| crystal | space group | system | functional | lowest static optical phonon frequency at Γ (SCPH, ML potential, 300 K) [cm^-1] |
|---|---|---|---|---|
| cubic NiSiTi | F-43m, #216 | temperature: 300 | PET-OMAD, anharmonic (SCPH), static frequency at 300 K (on a structure that the potential relaxed and DFT didn't) | 297 |